DFT results

substitutional chlorine impurity (Cl_O) in an amorphous oxide of Ga and Zn in the atomic ratio 1:5 by hybrid DFT (HSE06) (remark: a learned potential made the glass; not checked against measurements) → standard deviation over sites of the Fermi level, counted upwards from the conduction band minimum, at which the ion takes two electrons and parts into a neutral O vacancy and a distant ion (charge +1) 0.34 eV
Cl occupying the oxygen site in amorphous 3:2:1 In-Ga-Zn oxide by DD-PBE0 (remark: a learned potential made the glass; not checked against measurements; some of the neutral vacancies are shallow in r2SCAN, and may ionise in a larger cell) → standard deviation over sites of the Fermi level, counted upwards from the conduction band minimum, at which the ion takes two electrons and parts into a neutral O vacancy and a distant ion (charge +1) 0.30 eV
Cl occupying the oxygen site in a-InGaZnO₄ by DFT (r2SCAN) (remark: a learned potential made the glass; not checked against measurements; some of the neutral vacancies are shallow in r2SCAN, and may ionise in a larger cell) → standard deviation over sites of the Fermi level, counted upwards from the conduction band minimum, at which the ion takes two electrons and parts into a neutral O vacancy and a distant ion (charge +1) 0.41 eV